Formula, Case, Functional, Remark, "Integrated IR absorption intensity per cell, polarised along the surface normal [km/mol]"
α-cristobalite SiO₂(101) surface with 4.9 single silanol groups per nm², "band of the O-H stretch of OH bonded to Si (the higher in wavenumber of 2 such; one mode per cell) at the reacting site after the step O-H* + SiH2I2 → O-SiH2I* + HI, computational cell 1.6 nm² in area", DFT (PBEsol), not checked against measurements; the product may have lower forms, 37
"Si(100)-(2×1), with one H on each dimer atom", "band of the antisymmetric C-H stretch of CH3 bonded to N (the higher in wavenumber of 2 such; one mode per cell) at the reacting site after the step Si-H* + Hf(NEtMe)4 → Si-Hf(NEtMe)3* + HNEtMe, 1.2 nm² cell", DFT (PBEsol), not checked against measurements; the product may have lower forms, 0.3